First-principles data

| Formula | Symmetry | Functional | Remark | Formation energy per atom [eV per atom] | experimental value |
|---|---|---|---|---|---|
| ZnWS₄ | C2/c, #15 | r2SCAN+rVV10 | - | -0.5 | - |
| Ta3MoGe2C2 | P3m1 | hybrid DFT (HSE06) | - | -0.5 | - |
| Ti₄C₂AsP | P6̄m2, #187 | SCAN | - | -1.1 | - |
| Na2Mg2PAs | P4mm | DFT-PBEsol | - | -0.6 | - |
| indium(III) arsenate | Cmmm, #65 | RPA@r2SCAN | - | -1.5 | InAsO4 (phase not stated): formation enthalpy = -233.8 kcal/mol (298 K) |
| Ni2In-type calcium difluoride | - | DFT-PBEsol | - | -3.8 | CaF2 (fluorite, Fm-3m): formation enthalpy = -1219.6 kJ/mol (298 K) |
| Zn6SSeTe4 | P3m1 | PET-MAD-S 1.6 (machine-learned potential) | - | -0.7 | - |
| Al3BP3Sb | P3m1 | DFT-PBEsol | - | -0.1 | - |
| ordered Mg₀.₂₅Hg₀.₂₅Cd₀.₅Te | Cm, #8 | DFT (LDA) | - | -0.3 | - |
| La2CuAgPt4Zn4 | P2/m | rev-vdW-DF2 | doubtful: it includes the strain energy of another functional's geometry | -0.6 | - |
| ScSb2Se4Br | C2/m | SevenNet-l3i5 (machine-learned potential) | - | -0.8 | - |
| CaTaO₃ | R3c, #161 | MS-PBEl | doubtful: it includes the strain energy of another functional's geometry | -2.7 | - |
| SrLaPd₂ | P4/mmm, #123 | GAM | - | -0.5 | - |
| CaRuCuSi2 | I-4m2 | DFT (r2SCAN) | - | -0.5 | - |
| RbCdSbCl₆ | P312, #149 | OFR2 | - | -1.3 | - |
| Ru2Ni3Ag | P4/mmm | DFT (r2SCAN) | - | 0.2 | - |
| TiPdAu₂ | Pmmn, #59 | MACE-MPA-0 (machine-learned potential) | - | -0.5 | - |
| HfVCSi | Pmn21 | DFT (r2SCAN) | doubtful: it includes the strain energy of another functional's geometry | -0.4 | - |
| LaPd2Al | R-3m | DFT (LDA) | - | -0.9 | - |
| AgCr₂BiF₈ | I422, #97 | r2SCAN+rVV10 | - | -2.4 | - |
| Y₃Sc₂InN₆ | C2/m, #12 | r2SCAN+D3(BJ)-ATM | - | -1.7 | - |
| SrAgO2 | P4/mmm | PBEsol+D3(BJ) | - | -1.6 | - |
| ordered Zn₀.₅Hg₀.₅InF₅ | P1̄, #2 | DFT (r2SCAN) | - | -2.4 | - |
| As2S2Se | R3m | r2SCAN+D3(BJ) | - | -0.1 | - |
| Zr₄NiCu | P4/mmm, #123 | hybrid DFT (HSE06) | - | -0.2 | - |
| Ba2O2Te | C2/m | rev-vdW-DF2 | - | -1.9 | - |
| ordered Al₀.₂₅In₀.₇₅Sb | P4̄3m, #215 | SCAN+rVV10 | - | -0.2 | - |
| Ba₂P | Pnnm, #58 | DFT (r2SCAN) | - | -1.0 | - |
| RhNi₂Al₃ | P4/mmm, #123 | DFT (LDA) | - | -0.8 | - |
| Ti₄CN₃ | Pmmm, #47 | DFT-PBEsol | doubtful: two programs disagree under PBEsol | -1.7 | - |
| HfTiSnS6 | R3 | rVV10 | - | -1.1 | - |
| ZrAgIn | F4̄3m, #216 | DFT (LDA) | - | -0.2 | - |